| compound | symmetry | case | theory | result |
|---|---|---|---|---|
| BaCaFeN2 | C2/m | - | PET-OMat-S (machine-learned potential) | V/N 19.7 A^3/atom |
| tetragonal LaW₂SiGeC | #99 | - | HSE06 | calculated energy band gap 0.00 eV |
| orthorhombic In₂Te₃ (indium(III) telluride) | #36 | +1% biaxial strain in the (001) plane, other dimensions held | rev-vdW-DF2 | strain energy 1.230 meV/atom; mean in-plane stress σ_∥ (positive = tensile) 0.570 GPa |
| orthorhombic Nb₂CoSi₃ | #65 | - | PET-OMat-S (machine-learned potential) | enthalpy of formation -0.30 eV/atom |
| monoclinic Sr₂LuNbO₆ | #12 | - | PBEsol | V/N 13.7 A^3/atom |
| rhombohedral Sr₃Bi₂ (tristrontium dibismuthide) | #167 | - | HSEsol | calculated lowest direct band-gap energy E_dir 1.026 eV; orientationally averaged effective hole mass (harmonic average) 0.303 m_0; energy difference ΔE with respect to the R3̄ phase 97.73 meV/atom |
| rhombohedral CoNiGe₂Si₂ | #160 | at 5 GPa | PBEsol | V/N 13.3 A^3/atom |
| trigonal CsSnPBr₆ | #149 | - | PET-OMat-S (machine-learned potential) | second-order elastic constant C44 3.89 GPa; Hill-averaged Poisson ratio 0.395; isotropic aggregate V_P 2.012 km/s; speed of sound (shear waves, polycrystal) 0.837 km/s; Θ_D (elastic) 81.08 K |